Computed values

ZnGaInO₄ (P2/m), nearest-neighbor W_{In}–Va_{Ga} pair, Ga and Zn ordered in rows, charge +2, spin 1, on the In site with 6 O at a mean 2.19 Å, about C1 symmetry, nucleus: In with 6 O at 2.11 to 2.29 Å, 4.99 Å from the atom with the most spin by HSE06 (remark: the isotropic part lacks core polarization) -> ¹¹⁵In HFC tensor principal value closest to zero -5.06 MHz, ¹¹⁵In A-tensor principal component (middle in magnitude) -5.33 MHz, largest-magnitude principal value of the ¹¹⁵In hyperfine tensor -5.47 MHz